Simulation summary

compound, system, method, remark, result
amorphous In-Ga-Zn-O (In:Ga:Zn = 1:2:1), "Ga atom (bonded to 4 O at 1.82 to 1.88 Å) (the higher in coupling of 2 such), undefected host, quenched structure no. 7", r2SCAN with semicore states, such values missed their lab check; a learned potential made the glass, ⁷¹Ga quadrupole coupling constant (C_Q) 19.6 MHz
amorphous In-Ga-Zn-O (In:Ga:Zn = 1:4:1), "Ga atom (bonded to 5 O; 3.61 Å from the defect) at interstitial H (charge -1; as a hydroxyl; nearest metals Ga at 2.5 Å, Ga at 2.6 Å, In at 2.8 Å, Ga at 2.8 Å and Ga at 3.6 Å)", r²SCAN, "such values missed their lab check; a learned potential made the glass; metals trap two of the electrons, and in HSE06 such forms are almost never as stable as charge +1", ⁷¹Ga quadrupole coupling constant (C_Q) 19.3 MHz; electric field gradient asymmetry parameter 0.18
amorphous oxide of Ga and Zn in the atomic ratio 5:1, "Ga atom (bonded to 5 O; 3.68 Å from the defect) at interstitial H (charge -1; as a hydroxyl; nearest metals Zn at 2.5 Å, Ga at 2.5 Å, Ga at 2.5 Å, Ga at 2.6 Å and Ga at 2.8 Å)", r²SCAN, such values missed their lab check; a learned potential made the glass; metals trap two of the electrons; includes a lasting rearrangement of the glass, ⁷¹Ga quadrupole coupling constant (C_Q) -16.2 MHz; electric field gradient asymmetry parameter 0.46
amorphous oxide of In and Ga in the atomic ratio 1:5, "Ga atom (bonded to 5 O; 2.41 Å from the defect) at an O vacancy (charge 0; the missing O was bonded to 4 Ga; nearest metals Ga at 1.5 Å, Ga at 2.0 Å, Ga at 2.3 Å, Ga at 2.4 Å and Ga at 3.3 Å)", LAK on r2SCAN geometries, such values missed their lab check; a learned potential made the glass, ⁷¹Ga quadrupole coupling constant (C_Q) -14.0 MHz
amorphous oxide of Ga and Zn in the atomic ratio 2:1, "Ga atom (bonded to 4 O at 1.80 to 1.87 Å), undefected host, quenched structure no. 5", LAK on r2SCAN geometries, such values missed their lab check; a learned potential made the glass, ⁷¹Ga quadrupole coupling constant (C_Q) -14.3 MHz
amorphous In-Ga oxide (In:Ga = 1:1), "Ga atom (with a share of the trapped electrons; neighbours O at 1.90, 1.90 and 1.97 Å; nearest metal In at 2.71 Å; 1.44 Å from the defect) at an O vacancy with one H 2.1 Å away (charge -1; as H on metal; the missing O was bonded to 1 In and 2 Ga; the metals nearest to the vacant site are Ga at 1.4 Å, In at 1.7 Å, Ga at 2.5 Å, Ga at 3.4 Å and Ga at 3.4 Å)", r²SCAN, "such values missed their lab check; a learned potential made the glass; the structure isn't a minimum in HSE06; metals trap two of the electrons, and in HSE06 such forms are almost never as stable as charge +1", ⁷¹Ga quadrupole coupling constant (C_Q) -19.8 MHz; electric field gradient asymmetry parameter 0.59
Ga2O3 (amorphous), "Ga atom (bonded to 5 O; 3.03 Å from the defect) at interstitial H (charge -1; as a hydroxyl; nearest metals Ga at 2.4 Å, Ga at 2.6 Å, Ga at 3.0 Å, Ga at 3.4 Å and Ga at 3.4 Å)", r²SCAN, such values missed their lab check; a learned potential made the glass; metals trap two of the electrons; includes a lasting rearrangement of the glass, ⁷¹Ga quadrupole coupling constant (C_Q) -17.0 MHz; electric field gradient asymmetry parameter 0.66
amorphous In-Ga-Zn-O (In:Ga:Zn = 2:3:1), "Ga atom (bonded to 4 O; 3.29 Å from the defect) at an O vacancy holding two H (charge +2; as one H on metal and a hydroxyl; the missing O was bonded to 1 In, 2 Ga and 1 Zn; nearest metals Ga at 1.8 Å, Ga at 2.3 Å, In at 2.4 Å, Zn at 2.8 Å and Ga at 3.4 Å)", HSE06 on r2SCAN geometries, "such values missed their lab check; a learned potential made the glass; the sign means little, as η is near 1", ⁷¹Ga quadrupole coupling constant (C_Q) 18.1 MHz